| formula | space group | system | theory | electron work function [eV] |
|---|---|---|---|---|
| YP5 | P21/m | (001) surface, 10.3 Å film | r2SCAN+rVV10 | 3.99 |